Q: What does HSE06 (partly with r²SCAN force constants) + T-matrix and Boltzmann transport give for the B(O) defect in wurtzite beryllium oxide (P6₃mc, no. 186) (defect charge -3, concentration 1e20 cm⁻³, carrier-phonon scattering not included) (remark: the same calculation in r2SCAN missed its lab check on dopants that give free carriers; the defect's scattering is probably a little low)?
A: The mean phonon-defect scattering rate from the force-constant change alone (3 THz) is 1.6 ns⁻¹, the mean phonon-defect scattering rate from the force-constant change alone (4 THz) is 5.9 ns⁻¹, the mean phonon-defect scattering rate from the force-constant change alone (6 THz) is 54 ns⁻¹, the mean phonon-defect scattering rate from the force-constant change alone (8 THz) is 150 ns⁻¹, the mean phonon-defect scattering rate from the force-constant change alone (12 THz) is 220 ns⁻¹ and the mean phonon-defect scattering rate from the force-constant change alone (16 THz) is 260 ns⁻¹.